Q: What does PBEsol give for trigonal NiCuAl3(11-20) surface in P3m1, trigonal (t_film = 8.1 Å)?
A: The surface energy per unit area is 1.55 J m⁻².

Q: What does r²SCAN+D3(BJ) give for the (110) surface of MgAg in Pm-3m (11.4 Å film) (remark: doubtful: it includes the strain energy of another functional's geometry)?
A: The surface energy per unit area is 1.23 J m⁻².

Task: estimate the LDA result for trigonal PtNiAl3(11-20) surface in P3m1, trigonal (t_film = 8.2 Å) (remark: doubtful: it includes the strain energy of another functional's geometry).
Answer: surface energy per unit area 1.78 J m⁻²

Task: estimate the revTPSS result for orthorhombic PbGeSSe(100) surface in Pmn2_1, orthorhombic (t_film = 4.1 Å) (remark: doubtful: it includes the strain energy of another functional's geometry).
Answer: surface energy per unit area 0.20 J m⁻²

Q: What does PET-OMAD-S (machine-learned potential) give for the (11-20) surface of PbCdSe2 in R-3m (4.2 Å film)?
A: The surface energy per unit area is 0.23 J m⁻².

Q: What does MACE-MPA-0 (machine-learned potential) give for the (100) surface of HfO2 in Pca21 (5.2 Å film) (remark: doubtful: the cells may differ in a second way, such as a distortion that only some of them made, so their differences needn't come from the stated change)?
A: The surface energy per unit area is 0.94 J m⁻².

Task: estimate the LDA result for orthorhombic tritantalum pentanitride(001) surface (t_film = 5.1 Å) (remark: doubtful: it includes the strain energy of another functional's geometry).
Answer: surface energy per unit area 2.39 J m⁻²

Task: estimate the MACE-MPA-0 (machine-learned potential) result for rhombohedral ZrTaC2(11-20) surface in R-3m, rhombohedral (t_film = 9.6 Å).
Answer: surface energy per unit area 2.96 J m⁻²

Task: estimate the LDA result for rhombohedral InGaPAs(11-20) surface in R3m, rhombohedral (t_film = 6.2 Å) (remark: doubtful: it includes the strain energy of another functional's geometry).
Answer: surface energy per unit area 0.84 J m⁻²

Task: estimate the MACE-MPA-0 (machine-learned potential) result for the (110) surface of In2PAs in I-42d (4.2 Å film).
Answer: surface energy per unit area 0.45 J m⁻²

Q: What does PBE give for the (110) surface of CsCl-type LaZn in Pm-3m (13.3 Å film)?
A: The surface energy per unit area is 0.77 J m⁻².

Task: estimate the MEAM (force field) result for the (010) surface of PtCu3 in C2/m (8.1 Å film).
Answer: surface energy per unit area 1.71 J m⁻²